Computed values

Crystal	Case	Theory	Remark	Segregation energy from the film center, negative if favorable [eV per Nd]
a free-standing (110) film of 6 cation layers cut from rutile (P42/mnm) TiO2	2×1 cell, bare, doped with 2 Nd for Ti and 1 O vacancy per 38 Å² cell, dopants in the outermost cation layer	r²SCAN on r²SCAN+rVV10 geometries	the same calculation in r2SCAN+rVV10 missed its lab check	-0.234